Within r2SCAN on r2SCAN+rVV10 geometries, an O atom (in CH4AlO; bonded to H and Al; accepting an H bond from O) of the adsorbed product of the step O-AlMe2* + H2O → O-AlMe(OH)* + CH4 (earlier: AlMe3 monomer binds at O-H and loses Me as CH4) on α-cristobalite SiO₂(101) with 4.9 Q³ silanols/nm² (surface concentration Γ = 0.61 nm⁻²) (remark: the product may have lower forms) is found to have a ground-state partial charge on O from Bader analysis of -1.45 e, a Bader charge of O with the core hole (hole charge included) of -0.82 e and a core-hole-induced increase in the adsorbate's Bader electron count (overestimates CT) of 0.12.